First-principles data

## PtTe (#166), uniaxially strained by -1.2% along [1-100]
LDA results
density of states within about 0.2 eV of the Fermi level: 0.470 states/eV per atom
mean Fermi velocity: 7.881 10⁵ m/s

## TaNbV4 (#216)
PBEsol results
density of states within about 0.2 eV of the Fermi level: 1.531 states/eV per atom
shear modulus (Hill average): 33.30 GPa
Young's modulus (Hill average): 94.78 GPa
elastic constant C11: 254.0 GPa
elastic constant C12: 181.8 GPa
elastic constant C44: 31.57 GPa

## Hf3CN2 (#71), in the unit cell of Hf3BN2
HISS+SOC results
density of states within about 0.2 eV of the Fermi level: 0.204 states/eV per atom

## TiNb3C2N2 (#123)
r2SCAN results
density of states within about 0.2 eV of the Fermi level: 0.371 states/eV per atom

## Hf4ZnO2S (P-6m2)
r2SCAN+rVV10 results
density of states within about 0.2 eV of the Fermi level: 0.608 states/eV per atom

## Ti2PdPtZn2In2 (#115)
r2SCAN results
density of states within about 0.2 eV of the Fermi level: 0.458 states/eV per atom

## Co3Si (#225)
BLYP results
density of states within about 0.2 eV of the Fermi level: 1.295 states/eV per atom
mean Fermi velocity: 2.043 10⁵ m/s
spin polarisation near the Fermi level: -67.47 %
largest spin moment on one atom: 1.406 μB

## W2Ta (#65)
HSE06 results
density of states within about 0.2 eV of the Fermi level: 0.381 states/eV per atom

## Ta2Nb4C3 (P-3m1)
HSE06 results
density of states within about 0.2 eV of the Fermi level: 0.205 states/eV per atom

## La2InGa3Al4 (#38), under uniaxial strain of +1.6% in the [001] direction, other dimensions fixed
HSE06 results
density of states within about 0.2 eV of the Fermi level: 0.437 states/eV per atom
energy relative to the unstrained cell: 1.889 meV/atom
uniaxial stress, positive in tension: 1.694 GPa

## MnGa2Al6 (#189)
r2SCAN-L results
density of states within about 0.2 eV of the Fermi level: 0.346 states/eV per atom

## LaAgSb2 (#129)
BEEF-vdW results
density of states within about 0.2 eV of the Fermi level: 0.291 states/eV per atom

## Zr2Hf3Ir (#166), in the unit cell of Zr2Ti3Ir
MS-PBEl results
density of states within about 0.2 eV of the Fermi level: 0.783 states/eV per atom

## vanadium digermanide (#139)
TASK results
density of states within about 0.2 eV of the Fermi level: 0.388 states/eV per atom
mean Fermi velocity: 5.468 10⁵ m/s

## Mn2FeNi (Pmm2), at 4 GPa
HSE06 results
density of states within about 0.2 eV of the Fermi level: 0.526 states/eV per atom
mean Fermi velocity: 4.055 10⁵ m/s

## LuIr3B2 (P6/mmm)
r2SCAN+SOC results
density of states within about 0.2 eV of the Fermi level: 0.319 states/eV per atom

## Cr3MnSn2 (#99)
vdW-DF2 results
density of states within about 0.2 eV of the Fermi level: 1.229 states/eV per atom
shear modulus (Hill average): 55.05 GPa
Young's modulus (Hill average): 146.0 GPa
elastic constant C11: 219.4 GPa
elastic constant C12: 89.65 GPa
elastic constant C13: 114.2 GPa

## NbMo2Si6 (C222), +2% biaxial strain in the (001) plane
LDA results
density of states within about 0.2 eV of the Fermi level: 0.289 states/eV per atom

## NbWS4 (#12)
BEEF-vdW results
density of states within about 0.2 eV of the Fermi level: 0.527 states/eV per atom

## Ti3S5Se (#146)
LDA results
density of states within about 0.2 eV of the Fermi level: 0.252 states/eV per atom

## HgYAuGa (#216), in the unit cell of MgYAuGa
r2SCAN results
density of states within about 0.2 eV of the Fermi level: 0.358 states/eV per atom

## InAg2Bi (#6), at 8 gigapascals
TM results
density of states within about 0.2 eV of the Fermi level: 0.326 states/eV per atom
mean Fermi velocity: 8.764 10⁵ m/s

## Zr2WN (#194)
LDA results
density of states within about 0.2 eV of the Fermi level: 0.844 states/eV per atom

## SnGe (F-43m), at 1 GPa
PBEsol results
density of states within about 0.2 eV of the Fermi level: 0.039 states/eV per atom

## BaMgAuGa2 (#44)
r2SCAN results
density of states within about 0.2 eV of the Fermi level: 0.450 states/eV per atom
Drude plasma energy (mean over directions): 4.357 eV
resistivity times mean free path, ρλ (mean over directions): 17.36 10⁻¹⁶ Ω m²

## Ti4WCo3 (#123)
PBEsol results
density of states within about 0.2 eV of the Fermi level: 0.961 states/eV per atom
shear modulus (Hill average): 57.44 GPa
Young's modulus (Hill average): 156.9 GPa
elastic constant C11: 258.3 GPa
elastic constant C12: 200.0 GPa
elastic constant C13: 130.8 GPa

## Ti3In (#223)
mBEEF results
density of states within about 0.2 eV of the Fermi level: 1.219 states/eV per atom

## TaNb2Mn (#71)
TM results
density of states within about 0.2 eV of the Fermi level: 0.614 states/eV per atom
mean Fermi velocity: 5.057 10⁵ m/s

## SrIrZn (#74)
HISS+SOC results
density of states within about 0.2 eV of the Fermi level: 0.416 states/eV per atom

## Ru2IrCuAl2 (#22)
HSE06 results
density of states within about 0.2 eV of the Fermi level: 0.557 states/eV per atom

## Heusler FeCo2Ge (Fm-3m), -0.8% uniaxial strain along [111]
HSE06 results
density of states within about 0.2 eV of the Fermi level: 0.117 states/eV per atom
spin polarisation near the Fermi level: 99.93 %
largest spin moment on one atom: 3.309 μB
energy relative to the unstrained cell: 0.744 meV/atom
uniaxial stress, positive in tension: -2.671 GPa

## RbTcF6 (Fm-3m)
PBEsol results
density of states within about 0.2 eV of the Fermi level: 2.070 states/eV per atom
shear modulus (Hill average): 4.28 GPa
Young's modulus (Hill average): 11.52 GPa
elastic constant C11: 32.58 GPa
elastic constant C12: 2.64 GPa
elastic constant C44: 1.17 GPa